DFT results

r2SCAN+rVV10 predicts that orthorhombic MgH4S2I2 (#35) has a u_rms(S) along a at 298 K of 0.163 Å, a r.m.s. amplitude of vibration of sulfur parallel to the b axis at 298 K of 0.175 Å, a r.m.s. amplitude of thermal vibration of S along the c-axis at T = 298 K of 0.185 Å, a u_rms(I) along a at 298 K of 0.191 Å, a r.m.s. amplitude of vibration of iodine parallel to the b axis at 298 K of 0.141 Å and a r.m.s. amplitude of thermal vibration of I along the c-axis at T = 298 K of 0.136 Å. DFT-r2SCAN predicts that BaHo2ZnO5 (Pnma) has a maximum polar-mode LO frequency ωLO of 608 cm^-1. r2SCAN + spin-orbit coupling predicts that electrons in PbSnTe2 (R-3m) (remark: The undoped crystal's own electrons and holes change the coefficient by 10 μV/K or more up to 10¹⁸ per cm³ at 300 K, up to 10¹⁹ at 600 K and up to 10²⁰ at 900 K, and the second set's often at heavier doping and lower temperature too. Those values, of which some even have their sign reversed, hang on the gap, and on giving electrons and holes the same relaxation time. r2SCAN usually makes a gap too narrow. HSE06 gives these bands a gap of 0.06 eV) has a thermoelectric power at 600 K and a carrier density of 1e+18 cm⁻³ of 8 μV/K, a thermoelectric power at 600 K and a carrier density of 1e+19 cm⁻³ of -133 μV/K and a thermoelectric power at 600 K and a carrier density of 1e+20 cm⁻³ of -126 μV/K. r2SCAN + spin-orbit coupling gives holes in orthorhombic C3H4AgN3 (#33) a thermoelectric power at 600 K and a carrier density of 1e+18 cm⁻³ of 765 μV/K, a thermoelectric power at 600 K and a carrier density of 1e+19 cm⁻³ of 567 μV/K, a thermoelectric power at 600 K and a carrier density of 1e+20 cm⁻³ of 368 μV/K and a thermoelectric power at 600 K and a carrier density of 1e+21 cm⁻³ of 167 μV/K. DFT-r2SCAN predicts that CdZnO2 (Pna21) (at 300 K) has a 100 × F_cubic/F_harmonic at classical thermal displacements of 24, a percentage contribution of four-phonon processes to the scattering of heat-carrying phonons of 11 and a coherences' conductivity κC as a percentage of total lattice thermal conductivity of 2. r2SCAN+rVV10 gives K6Na3AlSb4 (P63/mmc) (remark: without LO-TO splitting) a highest optical phonon frequency at Γ of 334 cm^-1. r2SCAN+rVV10 predicts that monoclinic Cu2HgSnTe2S2 (#5) (at 300 kelvin) has a median heat-carrier MFP of 44 nm, a median group speed of heat-conducting phonon modes of 1.6 km/s and a median lifetime of heat-carrying phonons of 30 ps. DFT-r2SCAN gives filled skutterudite LaFe4P12 an average second-order on-site IFC of La atoms of 125 N/m, an average second-order on-site IFC of Fe atoms of 289 N/m and an average second-order on-site IFC of P atoms of 198 N/m.